DFT results

We ran PBE0-D3(BJ) on the gas-phase reaction Mo(iPr-amd)3 → Mo(iPr-amd)2 + iPr-amd (iPr-amd: N,N'-diisopropylacetamidinato) and found that its shortest Mo-N distance to the leaving ligand in the reactant is 2.177 Å, its longest Mo-N distance to the leaving ligand in the reactant is 2.185 Å, its total Wiberg-Mayer bond order to the leaving ligand is 0.89, its Bader charge on the leaving ligand in the reactant is -0.62 e and its electronic dissociation energy to unrelaxed fragments is 517 kJ/mol.